First-principles data

At the PBE+D3 level, the (101̄0) surface plane of layered hexagonal AlN in P6₃/mmc (5.7 Å thick film) shows a conduction band minimum below the vacuum level of 3.24 eV. In experiments on AlN (wurtzite, P63mc), the electron affinity is 1.9 eV (298 K). At the r2SCAN level, a freestanding sheet of lead bromide PbBr₂ in P6₃mc (layer count 4) (remark: doubtful) shows a conduction band minimum below the vacuum level of 4.13 eV. At the PBE level, the (010) surface of SiGe in Ama2 (16.6 Å film, hydrogen-capped) shows a conduction band minimum below the vacuum level of 3.80 eV. According to PBEsol, the (001) surface plane of B1 PbS (8.9 Å thick film) has a conduction band minimum below the vacuum level of 3.57 eV. In the lab, PbS (Fm-3m) shows an electron affinity of 4.6 eV (300 K).